Mg5NiO6 [C2/m] was studied in r2SCAN+U, where its average phonon frequency of the Mg atoms equals 351 1/cm, its average phonon frequency of the Ni atoms equals 230 1/cm and its average phonon frequency of the O atoms equals 448 1/cm.
Within r²SCAN, Bi2SiO5 [No. 15] is found to have an average phonon frequency of the Bi atoms of 100 1/cm, an average phonon frequency of the Si atoms of 571 1/cm and an average phonon frequency of the O atoms of 407 1/cm.
YMnF5 [No. 15] was studied in r2SCAN+U, where its average phonon frequency of the Y atoms equals 196 1/cm, its average phonon frequency of the Mn atoms equals 210 1/cm and its average phonon frequency of the F atoms equals 256 1/cm.
Within r²SCAN, YRh2Si2 [No. 139] is found to have an average phonon frequency of the Y atoms of 137 1/cm, an average phonon frequency of the Rh atoms of 183 1/cm and an average phonon frequency of the Si atoms of 330 1/cm.
CaMg5Bi4 [No. 164] was studied in r2SCAN+rVV10, where its average phonon frequency of the Ca atoms equals 142 1/cm, its average phonon frequency of the Mg atoms equals 192 1/cm and its average phonon frequency of the Bi atoms equals 71 1/cm.
SrMoN3 [P1] was studied in r²SCAN, where its average phonon frequency of the Sr atoms equals 132 1/cm, its average phonon frequency of the Mo atoms equals 266 1/cm and its average phonon frequency of the N atoms equals 501 1/cm.
Within r2SCAN+rVV10, C2H6ClCuSe [No. 14] is found to have an average phonon frequency of the Cu atoms of 115 1/cm, an average phonon frequency of the C atoms of 642 1/cm, an average phonon frequency of the H atoms of 1615 1/cm, an average phonon frequency of the Se atoms of 178 1/cm and an average phonon frequency of the Cl atoms of 147 1/cm.
PdGeS [Pca21] was studied in r²SCAN, where its average phonon frequency of the Pd atoms equals 169 1/cm, its average phonon frequency of the Ge atoms equals 187 1/cm and its average phonon frequency of the S atoms equals 284 1/cm.
CaLaFeTiO6 [Pc] was studied in r2SCAN+U, where its average phonon frequency of the Ca atoms equals 195 1/cm, its average phonon frequency of the La atoms equals 128 1/cm, its average phonon frequency of the Fe atoms equals 251 1/cm, its average phonon frequency of the Ti atoms equals 315 1/cm and its average phonon frequency of the O atoms equals 396 1/cm.
Sr3CaIrO6 [R-3c] was studied in r²SCAN, where its average phonon frequency of the Sr atoms equals 140 1/cm, its average phonon frequency of the Ca atoms equals 254 1/cm, its average phonon frequency of the Ir atoms equals 188 1/cm and its average phonon frequency of the O atoms equals 378 1/cm.
CaCu3Co4O12 [Im-3] was studied in r2SCAN+U, where its phonon band centre equals 408 1/cm, its Debye characteristic temperature from the first moment of the phonon spectrum equals 783 K, its width of the widest forbidden frequency range between phonon bands equals 90 1/cm, its ZPVE equals 75.9 meV/atom and its specific heat cv at 298 K equals 0.544 J g⁻¹ K⁻¹.
Within r²SCAN, K2SrZn2O4 [No. 12] is found to have an average phonon frequency of the K atoms of 130 1/cm, an average phonon frequency of the Sr atoms of 152 1/cm, an average phonon frequency of the Zn atoms of 173 1/cm and an average phonon frequency of the O atoms of 354 1/cm.
Within r²SCAN, Rb3P6N11 [P4132] is found to have an average phonon frequency of the Rb atoms of 80 1/cm, an average phonon frequency of the P atoms of 583 1/cm and an average phonon frequency of the N atoms of 656 1/cm.
Within r2SCAN+U, BiMg2FeO6 [No. 146] is found to have an average phonon frequency of the Bi atoms of 158 1/cm, an average phonon frequency of the Mg atoms of 328 1/cm, an average phonon frequency of the Fe atoms of 238 1/cm and an average phonon frequency of the O atoms of 428 1/cm.
Within r2SCAN+rVV10, NiPtS4 [No. 10] is found to have an average phonon frequency of the Ni atoms of 258 1/cm, an average phonon frequency of the Pt atoms of 152 1/cm and an average phonon frequency of the S atoms of 283 1/cm.
Within r2SCAN+rVV10, CsAg2I3 [Pnma] is found to have an average phonon frequency of the Cs atoms of 47 1/cm, an average phonon frequency of the Ag atoms of 71 1/cm and an average phonon frequency of the I atoms of 72 1/cm.
Within r2SCAN+U, BaCo3O6 [No. 12] is found to have an average phonon frequency of the Ba atoms of 92 1/cm, an average phonon frequency of the Co atoms of 354 1/cm and an average phonon frequency of the O atoms of 500 1/cm.
Within r2SCAN+rVV10, In2SbAs [No. 115] is found to have an average phonon frequency of the In atoms of 116 1/cm, an average phonon frequency of the Sb atoms of 127 1/cm and an average phonon frequency of the As atoms of 164 1/cm.
NiO2 [R-3m] was studied in r2SCAN+U+rVV10, where its average phonon frequency of the Ni atoms equals 378 1/cm and its average phonon frequency of the O atoms equals 533 1/cm.
Within r²SCAN, Ba4Mg(CN2)4F2 [No. 14] is found to have an average phonon frequency of the Ba atoms of 98 1/cm, an average phonon frequency of the Mg atoms of 276 1/cm, an average phonon frequency of the C atoms of 865 1/cm, an average phonon frequency of the N atoms of 535 1/cm and an average phonon frequency of the F atoms of 228 1/cm.
olivine Mn2GeS4 was studied in r²SCAN, where its average phonon frequency of the Mn atoms equals 134 1/cm, its average phonon frequency of the Ge atoms equals 208 1/cm and its average phonon frequency of the S atoms equals 242 1/cm.
Within r2SCAN+rVV10, HgSbP [No. 156] is found to have an average phonon frequency of the Hg atoms of 53 1/cm, an average phonon frequency of the Sb atoms of 103 1/cm and an average phonon frequency of the P atoms of 211 1/cm.
GaHf3N2 [No. 194] was studied in r²SCAN, where its average phonon frequency of the Ga atoms equals 142 1/cm, its average phonon frequency of the Hf atoms equals 141 1/cm and its average phonon frequency of the N atoms equals 503 1/cm.
Tl2HgGeTe4 [I-42m] was studied in r2SCAN+rVV10, where its phonon band centre equals 83 1/cm, its Debye characteristic temperature from the first moment of the phonon spectrum equals 159 K, its width of the widest forbidden frequency range between phonon bands equals 71 1/cm, its ZPVE equals 15.5 meV/atom and its specific heat cv at 298 K equals 0.164 J g⁻¹ K⁻¹.